PBEsol+U gives Ca substituting for Sc in Ba2ScAgO4 in P4/mmm (1 in 4) a theoretical largest gap near E_F of 2.067 eV and a theoretical ε(lowest unoccupied) − ε(highest occupied) of 0.000 eV.
HSE06 hybrid DFT gives Li₂MgZnN₂ in R3m, rhombohedral a theoretical minimum direct band gap of 2.637 eV and a harmonic mean of the directional hole effective masses of 0.500 mₑ.
HSE06 hybrid DFT gives Ag₂Cu₂AlInGa₂Se₄Te₄ in C2, monoclinic an average distance d_avg from Al to the 4 nearest atoms of 2.531 Å and an average distance d_avg from In to the 4 nearest atoms of 2.684 Å.
r2SCAN meta-GGA gives Ti substituting for Sc in ScSnTe in P4/nmm (1 in 8) a mean density of states in a window of roughly ±0.4 eV centred on E_F of 0.427 states/eV per atom.
r2SCAN meta-GGA predicts that neutral interstitial Zn (Znᵢ) in ScNiZn₃ in Pm3̄m, cubic (30 atoms per supercell) has a mean density of states in a window of roughly ±0.4 eV centred on E_F of 0.420 states/eV per atom.
r2SCAN meta-GGA predicts that the (101̄1) surface of Sc₃Zr₂N₄ in R3̄m, rhombohedral (5.5 Å slab) has a mean density of states in a window of roughly ±0.2 eV centred on E_F of 0.599 states/eV per atom.
DFT (PBEsol) predicts that the (100) surface of In₂Al₃N₅ in C2, monoclinic (3.6 Å slab) has a surface energy γ of 2.10 J m⁻².
HSE06 hybrid DFT predicts that a Br-for-Cl substitution (Br_Cl) in Rb₂PdF₂Cl₂ in Cmmm, orthorhombic (1 out of 8) has a lattice parameter a of 8.421 Å, a cell length b of 10.75 Å, a c lattice constant of 4.040 Å, an average distance from the dopant site to its nearest neighbor of 2.435 Å and a per-atom volume change ΔV/V_0 of 0.773 %.
r2SCAN+rVV10 gives the (100) surface of Ba₄Ag₂O in P2₁/m, monoclinic (14.6 Å slab) a vacuum work function of 2.32 eV.
HSE06 hybrid DFT gives the (100) surface of Nb₃WMo₆ in P2₁/m, monoclinic (15.0 Å slab) a theoretical bandgap of 0.00 eV.
MACE-MPA-0 (machine-learned potential) predicts that a neutral Al vacancy defect (Vac_Al) (site 2 of 5) in WMoAl₁₀ in P312, trigonal (36-atom supercell, elemental reference states) has an E_form of 1.55 eV.
r2SCAN-L predicts that alpha-Ti in P63/mmc (remark: doubtful: the average over energy may be far from the value at the Fermi level itself, and can even change the other way) has a mean density of states in a window of roughly ±0.4 eV centred on E_F of 1.203 states/eV per atom.
HSE06 hybrid DFT predicts that a Zn-for-Cu substitution (Zn_Cu) (site 1 of 4) in Pt₅Cu₄ in P1, triclinic (1 out of 16) has a mean density of states in a window of roughly ±0.4 eV centred on E_F of 0.507 states/eV per atom.
r2SCAN+rVV10 predicts that Ti₂TaMoCo₈ in Pmm2, orthorhombic (remark: doubtful) has a mean density of states in a window of roughly ±0.4 eV centred on E_F of 1.032 states/eV per atom, a near-E_F spin polarization of -20.47 % and a max. atomic spin moment m_s of 1.632 μ_B.
HSE06 hybrid DFT predicts that SnGe2Si3N8 in Pm has a theoretical largest gap near E_F of 4.014 eV and a theoretical ε(lowest unoccupied) − ε(highest occupied) of 4.014 eV.
HSE06 hybrid DFT predicts that Au substituting for Ta in Ba2LaTaO6 in R-3 (1 in 4) has a lattice parameter a of 6.116 Å, a c lattice constant of 14.81 Å, an average distance from the impurity site to the 6 nearest atoms of 1.992 Å and a per-atom volume change ΔV/V_0 of -0.725 %.